Calculated properties

- (2×1) Si(001) with H termination everywhere else, cell's unreacted Ge-H bonds (1, held in place) around the step GeH3* → GeH* + H2(g) (at the two atoms of one dimer (Ge-GeH3 and Ge-H)), 2.4 nm² supercell: PBEsol Born charges (remark: not checked against measurements; rough, from few k-points) total IR int. of their str. modes (before step, out-of-plane E-field) 18 km/mol